First-principles data

When BaNiSn3 [I4mm] is calculated with HSE06, the energy of formation is -0.5 eV per atom.

We ran HSE06 on Cs2OsO2F4 [C2/m] and found that its energy of formation is -2.1 eV per atom.

When TiNbZn2 [P4/mmm] is calculated with PET-MAD-S 1.6 (machine-learned potential), the energy of formation is -0.2 eV per atom.

When KIn2 [Imma] is calculated with HSE06, the energy of formation is -0.2 eV per atom.

When NaBaScWO6 [F-43m] is calculated with WC (remark: doubtful: it includes the strain energy of another functional's geometry), the energy of formation is -2.9 eV per atom.

When TiCu3S4 [P-43m] is calculated with SOGGA, the energy of formation is -0.6 eV per atom.

When SbAsSSe2 [C2/m] is calculated with r2SCAN+rVV10+SOC, the energy of formation is -0.2 eV per atom.

We ran r2SCAN on Rb2PdS2 [Immm] and found that its energy of formation is -1.1 eV per atom.

When Zr4Te3Se [I4mm] is calculated with r2SCAN, the energy of formation is -1.1 eV per atom.

When Sr2PdAg [R3m] is calculated with PET-MAD-S 1.6 (machine-learned potential), the energy of formation is -0.4 eV per atom.

When Au4AgSn3 [Pmm2] is calculated with WC (remark: doubtful: it includes the strain energy of another functional's geometry), the energy of formation is -0.1 eV per atom.

We ran r2SCAN on LaPt3P [P4mm] and found that its energy of formation is -1.1 eV per atom.

We ran MACE-MPA-0 (machine-learned potential) on BaLaCuSe4 [I4mm] and found that its energy of formation is -1.3 eV per atom.

We ran r2SCAN+D4 on BaAgI3 [C2/m] and found that its energy of formation is -1.5 eV per atom.

When CsK2RbAu2P2 [Pm] is calculated with PBEsol, the energy of formation is -0.5 eV per atom.

We ran LDA on MgHg2Cd2S5 [Imm2] (remark: doubtful: it includes the strain energy of another functional's geometry) and found that its energy of formation is -0.7 eV per atom.

We ran PBEsol on AuInSn2 [P4/mmm] and found that its energy of formation is -0.1 eV per atom.

When CuCd2As2O8 [P-1] is calculated with PBEsol, the energy of formation is -1.2 eV per atom.

When ScPt2 [I4/mmm] is calculated with PET-OMat-S (machine-learned potential), the energy of formation is -0.9 eV per atom.

When Cu2Ga2SeSTe2 [C2] is calculated with r2SCAN, the energy of formation is -0.5 eV per atom.

We ran WC on ZrSc7Sn4 [I-42m] (remark: doubtful: it includes the strain energy of another functional's geometry) and found that its energy of formation is -0.6 eV per atom.

We ran HSE06 on MgZrZn2 [Fm-3m] and found that its energy of formation is -0.2 eV per atom.

We ran PBEsol on FrLi3S2 [P-3m1] and found that its energy of formation is -1.0 eV per atom.

We ran PET-OMat-S (machine-learned potential) on VNi5 [C2/m] and found that its energy of formation is -0.2 eV per atom.